Simulation summary

Q: What does DFT (r2SCAN) give for a complex of indium substituting for hafnium and titanium substituting for hafnium (In_Hf–Ti_Hf) in baddeleyite-type hafnia (lowest formation energy configuration for each q) (remark: the pair may not be bound; the supercell may bias an open shell's anisotropy; not checked against measurements)?
A: The slope of the formation energy with tensile biaxial strain in the (001) plane (charge -2, Fermi level at the valence band top) is -60 meV/% and the slope of the formation energy with tensile strain under uniaxial stress along [100] (charge -2, Fermi level at the valence band top) is -89 meV/%.

Task: estimate the hybrid DFT (HSE06) result for vanadium (V, which isn't a vacancy) on Al's site in α-Al2O3 (R-3c) (in its lowest form at each charge) (remark: the supercell may bias an open shell's anisotropy; not checked against measurements).
Answer: slope of the formation energy with tensile biaxial strain in the (001) plane (charge 0) -115 meV/% and slope of the formation energy with tensile strain under uniaxial stress along [100] (charge 0) -40 meV/%